DFT results

Formula & System & Method & Remark & Result \\
\hline
gaseous NbI2⁻ & quintet, anion of: niobium diiodide & PBE0-D3(BJ)//ωB97X-D3(BJ) & - & electronic energy of the triplet relative to the quintet 0.71 eV \\
Al-terminated Al₃Ta(110) slab with Ga substituted at one Al site 1.1 Å below the surface & - & r²SCAN+rVV10 on rescaled rev-vdW-DF2 geometries & the same calculation in rev-vdW-DF2 missed its lab check on pure metals & substitution energy (Ga taken from gaseous GaH3 minus 3/2 H2, Al returned to solid Al) -1.49 eV; segregation energy (from the like site 4.0 Å deep, negative if this site is favored) 0.01 eV \\